Calculated properties

According to r²SCAN+rVV10, MgGeAs2 (P3m1) has an enthalpy of formation of -0.14 eV atom⁻¹.

According to DFT (r2SCAN), Ca2Mn2As2PH (Cmcm) has a calculated band gap E_g of 0.48 eV.

According to DFT (r2SCAN), the (001) surface of Zr3GeO8 (I-42m) has a specific surface energy of 1.34 J/m^2.

According to r²SCAN+rVV10, GeSe2 (P21/c) has a ρ_calc of 4.63 g cm⁻³ and an atomisation energy per atom of 3.45 eV atom⁻¹. When GeSe2 (amorphous) is measured, the density is 4.16 g/cm³ (293 K). When GeSe2 (phase not stated) is measured, the cohesive energy is 3.14 eV per atom (heats of formation).

According to r²SCAN+U, Mn3PdF8 (R-3) has a B_0 of 109 GPa.

According to DFT (r2SCAN), PdHfO4 (P21) has a calculated direct band gap of 0.60 eV.

At the DFT (r2SCAN) level, La2NbO5 (C2/m) shows an enthalpy of formation of -3.44 eV atom⁻¹.

At the the RPA on formation and cohesion (on r²SCAN's orbitals) level, L12 HfPt3 (Pm-3m) shows an E_f (RPA) of -1.13 eV atom⁻¹ and an atomisation energy per atom within the random phase approximation (RPA) of 6.90 eV atom⁻¹. Measurements on HfPt3 (P63/mmc) find a formation enthalpy of -513 kJ/mol (298 K).

At the DFT (r2SCAN) level, LiScP8 (P-1) shows a volume per atom of 19.7 Å3/atom.

At the DFT (r2SCAN) level, low-cristobalite AlPO4 (C2221) shows a B_0 of 12 GPa. As measured, AlPO4 (α-quartz type, P3121) has a bulk modulus of 29.3 GPa (298 K, adiabatic, Hill average from single-crystal constants, ultrasonic pulse).

According to DFT (r2SCAN), Gd4O5 (Immm) has an enthalpy of formation of -3.28 eV atom⁻¹.

According to DFT (r2SCAN), SrMoSiO6 (Pc) has a volume per atom of 14.1 Å3/atom.

At the r²SCAN+rVV10 level, In2CrTe6 (P-1) shows a ρ_calc of 6.46 g cm⁻³, a decomposition energy (negative if stable) of 49 meV/atom and an atomisation energy per atom of 2.99 eV atom⁻¹.

At the optB86b-vdW level, AsTeS (P-1) shows an enthalpy of formation of 0.01 eV atom⁻¹.

At the HSEsol level, Cs2ErInBr6 (P21/c) shows a volume per atom of 38.8 Å3/atom.

According to PBEsol+DMFT at 600 K with a fixed double counting, Ni9Sn (Cmmm) (double counting: fixed, bands: pbesol, kelvin: 600) has a percentage of magnetic-ion-derived states at the poorer edge of the DMFT gap E_g, reported as 0 if E_g is zero or set by a wide band of 0.00 %.

According to DFT (r2SCAN), CoMnCr2Te6 (P-31m) has an anisotropy field μ0H_A (self-consistent r2SCAN) of 3.6 T, a self-consistent r2SCAN magnetic hardness parameter of 1.94, a theoretical limit of the maximum energy product (self-consistent r2SCAN) of 45 kJ/m³ and a magnetisation μ_0M computed with the r²SCAN functional of 0.47 T.

At the DFT (r2SCAN) level, the (001) face of FeCo4Ga3 (P4/mmm) shows a specific surface energy of 2.27 J/m^2.

At the DFT (r2SCAN) level, CuFe5N4 (C2/m) shows an enthalpy of formation of 0.12 eV atom⁻¹.

According to PET-MAD, harmonic, on a structure that the potential relaxed and DFT didn't, Ga3S4 (Pnnm) has a frequency of the softest zone-centre optic mode with a machine-learning interatomic potential (negative when imaginary) of 29 cm^-1, a highest Γ-point phonon frequency without LO-TO splitting (machine-learning potential) of 432 cm^-1, a lowest phonon frequency at cell-doubling wavevectors from a machine-learning potential (negative if imaginary) of 16 cm^-1, a largest imaginary phonon frequency from a machine-learning potential (given as negative, 0 if none) of 0 cm^-1, a phonon ω_max (MLIP) of 432 cm^-1 and an average vibrational frequency calculated with a machine-learned force field of 221 cm^-1.

According to DFT (r2SCAN), CuSi3 (Cmmm) has a ρ_calc of 3.50 g cm⁻³, a decomposition energy (negative if stable) of 79 meV/atom, an atomisation energy per atom of 4.42 eV atom⁻¹ and a N(E_F) of 0.11 per eV per atom.

At the DFT (r2SCAN) level, LaNi6Si4 (P-6m2) shows a modulus of rigidity (G) of 75 GPa and a Young's modulus of 197 GPa.

According to DFT (r2SCAN), Au2RuO3 (Pm) has an enthalpy of formation of -0.59 eV atom⁻¹.

At the DFT (r2SCAN) level, Mn3P2 (R32) shows a magnetic moment of 0.00 μ_B/atom.